ZnGa2S4 (P-42m, no. 111) | r²SCAN | energy above hull (E_hull): 9 meV/atom | cohesive energy per atom: 3.59 eV per atom | theoretical density: 3.81 g cm⁻³ [experimental value: ZnGa2S4 (phase not stated): density 3.8 g/cm³ (defect chalcopyrite structure uncertain)]
LiCrS2 (P-3m1, no. 164) | r²SCAN | energy above hull (E_hull): 0.0 meV/atom | cohesive energy per atom: 4.04 eV per atom | theoretical density: 3.24 g cm⁻³ [experimental value: density 3.26 g/cm³ (ordered NiAs type, X-ray density, X-ray diffraction)]